Q: What does PBE+U give for FeBiO₃ (R3c) (remark: not the ground state)?
A: The largest spin moment on one atom is 4.239 μB.
Experimentally, it has an ordered moment of 3.75 μB (R3c, for Fe).

Task: estimate the r²SCAN result for Cu₃Te₂ (P4mm).
Answer: density of states within about 0.4 eV of the Fermi level 0.380 states/eV per atom